Calculated properties

- electron-induced heterolysis NbO(NH$_{2}$)$_{3}$ → NbO(NH$_{2}$)$_{2}$⁺ + NH$_{2}$⁻ in the gas phase: ωB97M-V//ωB97X-D3(BJ) (remark: not checked against measurements; a structure keeps a stray imaginary mode) thermodynamic threshold energy at 0 K 10.37 eV
- bare Ru(0001), reaction Hf(NMe2)4 → C8H23HfN4* + H* (by C-H scission; Hf(NMe2)4 = tetrakis(dimethylamido)hafnium) at a full inhibitor layer of iodoethane (bound by EtI → C2H4* + I* + ½ H2; 2.5 per nm²), less one molecule per cell,, 1.57 nm² cell, gas at 10 Pa: transition-state theory on r2SCAN+rVV10 (remark: not checked against measurements; the inhibitors move aside, over an unknown barrier; with estimated vibrations) E$_{a}$(from adsorbed state, 250 °C) in the Arrhenius rate law 0.55 eV, base-10 logarithm of the Arrhenius A factor for reaction from the adsorbed precursor state in s⁻¹ at 250 °C 13.1, log k (base 10, k in s⁻¹) for the surface reaction from the adsorbed state at 250 °C 7.8, base-10 logarithm of the reactive sticking coefficient, 250 °C -2.6
- copper dialuminide (CuAl2) (I4/mcm, tetragonal), B incorporated on the Cu sublattice: r2SCAN + defect scattering theory (remark: not checked against measurements) orientationally averaged specific residual resistivity (dilute limit) 3.10 μΩ cm per at.%, residual resistivity increase per at.% of defects along [100], dilute limit 3.29 μΩ cm per at.%, out-of-plane (c-axis) residual resistivity per at.%, dilute limit 2.74 μΩ cm per at.%
- TiN (100) (bare starting surface, added fluorine coverage 16.8 nm⁻²), recoil ejection of F from the surface, kick along the outward normal to the F atom, which has 1 F-Ti bond to the surface and is outermost, 0.71 nm² cell at 0 K: r2SCAN molecular dynamics (remark: not checked against measurements; the fragment may still share charge with the slab where its flight was stopped) outward E$_{kin}$ of F after escape (estimate for 6.123 eV recoil) 0.41 eV
- Al(CH$_{3}$)$_{3}$Br* dissociation into Al(CH$_{3}$)$_{2}$Br* and CH$_{3}$* on W(110): harmonic transition-state theory on r2SCAN+rVV10//rev-vdW-DF2 (remark: the same calculation in rev-vdW-DF2 missed its lab check on barriers; a bond is so stretched that an adsorbate may be little more than its pieces; a reactant or product has no intact minimum) log10 of the forward rate coefficient in s⁻¹ at 200 °C 12.5, log10 of the forward rate coefficient in s⁻¹ at 300 °C 12.5, log10 of the forward rate coefficient in s⁻¹ at 400 °C 12.6
- second transition state in the aqueous oxidation of the Ge-Ge bond of Ge(GeH3)F2-GeH3 (a cluster model of germanium) by H2O2, 3 further explicit waters, etchant at 1 mol/L, multistep oxidation; at this point: Ge-O forms, Ge-Ge breaks and O-O breaks: B3LYP-D4/C-PCM Ge-Ge bond distance (bond to the leaving group) 2.548 Å, magnitude of the imaginary frequency ν‡ 498 1/cm
- an isolated pair of neutral Mo and Rh atoms, lowest electronic state found, the interaction energy over the bare nuclei's repulsion: scalar-relativistic r2SCAN (remark: not checked against measurements) screening function φ(0.7 Å) 0.0236, screening function φ(0.8 Å) 0.0157, screening function φ(0.9 Å) 0.0103, screening function φ(1 Å) 0.00681, screening function φ(1.1 Å) 0.00448, screening function φ(1.2 Å) 0.00291
- single F_Si defect 5.1 Å beneath the Si-terminated PtSi(011) surface, axes b < a < c: rev-vdW-DF2 (remark: this method missed its lab check on pure metals) E$_{sub}$ (F from HF(g) − ½H$_{2}$(g), Si to Si(s)) 2.41 eV
- *SiBr$_{2}$I$_{2}$ → *SiBr$_{2}$I + *I on NbSi$_{2}$(10$\bar{1}$2) (Si-terminated): r2SCAN+rVV10//rev-vdW-DF2 (remark: the same calculation in rev-vdW-DF2 missed its lab check) energy barrier for the surface reaction from the adsorbed initial state 0.11 eV, apparent activation energy relative to the gas-phase reactant -0.63 eV
- gas-phase reaction InMe2Et → InMe2 + Et: a collision-limit estimate on ωB97M-V//PBE0-D3(BJ) (remark: not checked against measurements) maximum possible log10 k∞ at 200 °C, k∞ in s⁻¹ -8.3, maximum possible log10 k∞ at 300 °C, k∞ in s⁻¹ -3.6, maximum possible log10 k∞ at 400 °C, k∞ in s⁻¹ -0.2
- InGaZnO4 (R3m) with Ta on 11.1% of the Ga sites (1.4×10²¹ cm⁻³), crystal with Ga and Zn in separate layers, periodic array of neutral dopants, at the undoped r2SCAN lattice, no spin-orbit coupling: r2SCAN (remark: not checked against measurements) electron Fermi energy (E$_{F}$ − E$_{c}$) from the unperturbed host band structure at the same carrier concentration 1.875 eV, Fermi-level density of states N(E$_{F}$) for the same number of electrons in rigid host bands 3.1e+21 per eV per cm³
- P substituting for Ni at the Σ9 (221)[1-10] symmetric tilt grain boundary in CsCl-type NiAl, 1.35 solute atoms per nm²: PBEsol (remark: not checked against measurements; a lower structure may exist) E$_{seg}$ at the most stable site vs. the same site type in bulk NiAl (negative if bound) -1.58 eV